Simulation summary

Formula, Space group, Functional, Remark, Energy of formation [eV/atom]
Y4IrTe3, Cmmm, r2SCAN+rVV10, doubtful: it includes the strain energy of another functional's geometry, -1.4
TaGe2, Pnma, optB88-vdW, doubtful: it includes the strain energy of another functional's geometry, 0.0
NbMoAl6, Cmmm, OFR2, doubtful: it includes the strain energy of another functional's geometry, -0.4
Ca2Ni6SiC, R-3m, BLYP, doubtful: it includes the strain energy of another functional's geometry, -0.4
Zn9Te2SeC9, P-62m, SCAN+rVV10, doubtful: it includes the strain energy of another functional's geometry, 0.8
Cd4Zn2Se5Te, P3m1, BEEF-vdW, -, -0.6
AlGa2, I4/mmm, BEEF-vdW, -, 0.1
Sr2HfPtO6, C2/m, r2SCAN, -, -2.8
La5InSe4, I4/m, HSE06, doubtful: it includes the strain energy of another functional's geometry, -1.9
YNi2Zn, Pmma, LDA, doubtful: it includes the strain energy of another functional's geometry, -0.4
Pt2Ni3Si4, P3m1, mBEEF, -, -0.3
Mg6S4SeTe, Cm, BEEF-vdW, doubtful: it includes the strain energy of another functional's geometry, -1.4
CoPt2Al2, Imm2, LAK, doubtful: it includes the strain energy of another functional's geometry, -0.4
Ti3Pt2NiGe3, P3m1, LDA, doubtful: it includes the strain energy of another functional's geometry, -0.8
Au4CuZnGa2, P4/mmm, BLYP, doubtful: it includes the strain energy of another functional's geometry, 0.0
CdSnCl6, R-3, PBEsol, -, -1.0